[PET-OMat-S (machine-learned potential)] primitive-mixed CuAu silver zinc tin sulfide, ordered, space group P-42m, 67% unlike pairs: E − E(P-42c ordering) = 7.492 meV per atom